Simulation summary

r2SCAN gives an In atom (bonded to 6 O; 3.66 Å from the defect) at an O vacancy holding one H (charge +1; as H on metal; the missing O was bonded to 2 In and 2 Zn; nearest metals Zn at 1.9 Å, In at 2.1 Å, In at 2.3 Å, Zn at 2.9 Å and Zn at 3.5 Å) in amorphous indium zinc oxide with an atomic In:Zn ratio of 1:2 (remark: not checked against measurements; a learned potential made the glass; without the cell's charged background, about 0.2 eV higher per unit of positive charge; with the core hole its sign may differ) an initial-state In 1s core-level binding energy shift relative to the In average in the defect-free film of 0.00 eV and an initial-state In 1s core-level shift (CLS) from the same atom's binding energy in the pristine structure of 0.05 eV. r2SCAN gives an In atom (bonded to 5 O; 3.55 Å from the defect) at an O vacancy holding two H (charge +2; as one H on metal and a hydroxyl; the missing O was bonded to 1 In, 1 Ga and 2 Zn; nearest metals Ga at 1.8 Å, In at 2.1 Å, Zn at 2.4 Å, Zn at 2.5 Å and In at 3.5 Å) in a-InGaZnO4 (cooling rate 270 K/ps) (remark: not checked against measurements; a learned potential made the glass; without the cell's charged background, about 0.2 eV higher per unit of positive charge; with the core hole its sign may differ) an initial-state In 1s core-level binding energy shift relative to the In average in the defect-free film of 0.43 eV and an initial-state In 1s core-level shift (CLS) from the same atom's binding energy in the pristine structure of 0.10 eV.